Calculated properties

With HSE, we obtain for a (100) film of MgZrSb (about 11 Å thick (on the ordered crystal's own axes)) a DOS within ~0.2 eV of E_F of 0.322 states/eV per atom.

Calculations on SrZn3(11-20) surface (space group R-3m) (8.6 Å thin film) with HSE yield a DOS within ~0.2 eV of E_F of 0.404 states/eV per atom.

Calculations on the (100) surface of Au4Ag5In (space group C2/m) (21.7 Å film) with r²SCAN (remark: doubtful) yield a DOS within ~0.2 eV of E_F of 0.243 states/eV per atom.

With r2SCAN+SOC, we obtain for a 2D sheet of TaMoS3Te (space group P2/m) (N = 2 layers) a DOS within ~0.2 eV of E_F of 0.477 states/eV per atom.

With r²SCAN, we obtain for Ca3IrAl3Si2(10-10) surface (space group P-62m) (5.9 Å thin film) a DOS within ~0.2 eV of E_F of 1.157 states/eV per atom.

Calculations on HfNb3C2N2(010) surface (space group Cm) (7.7 Å thin film) with r²SCAN yield a DOS within ~0.2 eV of E_F of 0.440 states/eV per atom.

With MS0, we obtain for Au3Ag (space group P-6m2) a DOS within ~0.2 eV of E_F of 0.301 states/eV per atom and a mean magnitude of the group velocity on the Fermi surface of 12.15 10⁵ m/s.

Calculations on BaNiGa2 (space group Cmcm) with GGA-PBEsol yield a DOS within ~0.2 eV of E_F of 0.596 states/eV per atom.

With r²SCAN, we obtain for the (11-20) surface of Fe3Co5 (space group P3m1) (6.1 Å film) (remark: doubtful: the cells may differ in a second way, such as a distortion that only some of them made, so their differences needn't come from the stated change) a DOS within ~0.2 eV of E_F of 0.699 states/eV per atom, a spin polarisation near the Fermi level of -64.90 % and a largest local magnetic moment (spin contribution) of 3.238 Bohr magnetons.

With optB88-vdW, we obtain for Sc2ZrZn (space group P4/mmm) a DOS within ~0.2 eV of E_F of 1.123 states/eV per atom.

Calculations on BaMg2AuSi(100) surface (space group I4mm) (4.5 Å thin film) with r²SCAN (remark: doubtful) yield a DOS within ~0.2 eV of E_F of 0.620 states/eV per atom.

With r2SCAN+SOC, we obtain for VPd3Cu2(110) surface (space group P4/mmm) (11.6 Å thin film) a DOS within ~0.2 eV of E_F of 0.782 states/eV per atom.